Within rev-vdW-DF2, the band of the N-H stretch of hydrogen-bonded NH bonded to three Al (one mode per cell) at the reacting site after the step N-H* + MoO2Cl2 → N-MoO2Cl* + HCl on AlN(10-10), with one NH2 on each top Al and one H on each top N (0.9 nm² cell) (remark: not checked against measurements; the product may have lower forms) is found to have an infrared intensity (per cell, field normal to the surface) of 84 km/mol.

The band of the C-H stretch of CH bonded to three C (4 modes per cell) at the reacting site after the step C-H* + MoO2Cl2 → C-MoO2Cl* + HCl on diamond(111) with 1 ML of H (one on each surface C atom) (slab model with a cell area of 0.9 nm²) was studied in DFT (PBEsol) (remark: not checked against measurements; the product may have lower forms; rough, from few k-points), where its infrared intensity (per cell, summed over both in-plane directions) equals 9.2 km/mol.

Within DFT (PBEsol), the band of the antisymmetric C-H stretch of CH3 bonded to N (the 2nd highest in wavenumber of 3 such; one mode per cell) at the reacting site after the step N-H* + HfCp(NMe2)3 → N-Hf(C5H5)(NMe2)2* + HNMe2 on β-Si3N4(0001) (NH2: 6.0 nm⁻², NH: 6.0 nm⁻²) (slab model with a cell area of 1.5 nm²) (remark: not checked against measurements; the product may have lower forms) is found to have an infrared intensity (per cell, field normal to the surface) of 0.0 km/mol.

Within DFT (PBEsol), the band of the antisymmetric Si-C stretch of CH3 bonded to Si (mixed with the rock of CH3 bonded to Si; 2 modes per cell) at the reacting site after the step O-H* + SiMe3Cl → O-SiMe3* + HCl on hydroxylated (0001) surface of α-Al2O3 at a bridging OH coverage of 15.3 nm⁻² (slab model with a cell area of 1.4 nm²) (remark: not checked against measurements; the product may have lower forms; rough, from few k-points) is found to have an infrared intensity (per cell, summed over both in-plane directions) of 7.4 km/mol.

Within r2SCAN+rVV10, the band of the rock of CH3 bonded to C (mixed with the C-C stretch of CH3 bonded to C; rock of CH3 bonded to N; the 4th highest in wavenumber of 4 such; 2 modes per cell) at the reacting site after the step Hf(NEtMe)4 → Hf(NEtMe)3* + NEtMe* on clean Si(100)-p(2×2) with buckled dimers (slab model with a cell area of 1.2 nm²) (remark: not checked against measurements; this method's intensities are noisy on Si and Ge, and weak ones by twofold or more; the product may have lower forms) is found to have an infrared intensity (per cell, field normal to the surface) of 19 km/mol.

Within r2SCAN+rVV10, the band of the O-H stretch of hydrogen-bonded OH bonded to Si (the lower in wavenumber of 2 such; 7 modes per cell) on α-quartz SiO2(0001) with 9.7 geminal silanols per nm² (slab model with a cell area of 1.4 nm²) (remark: not checked against measurements) is found to have an infrared intensity (per cell, field normal to the surface) of 43 km/mol.

The band of the rock of GeH3 bonded to Ge (2 modes per cell) at the reacting site after the step GeH4(g) → GeH3* + H* (at two bonded surface atoms (bare Ge and bare Ge)) on Ge(110) covered with hydrogen except at the reacting site (slab model with a cell area of 1.4 nm²) was studied in r2SCAN+rVV10 (remark: not checked against measurements; this method's intensities are noisy on Si and Ge, and weak ones by twofold or more; the product may have lower forms), where its infrared intensity (per cell, field normal to the surface) equals 1.6 km/mol.

Within DFT (PBEsol), the band of the bend of OH bonded to Hf (one mode per cell) at the reacting site before the step O-H* + WF6 → O-WF5* + HF on OH-covered monoclinic HfO2(-111) (2.3 terminal OH nm⁻², 2.3 bridging OH nm⁻²) (slab model with a cell area of 1.3 nm²) (remark: not checked against measurements; rough, from few k-points) is found to have an infrared intensity (per cell, summed over both in-plane directions) of 74 km/mol.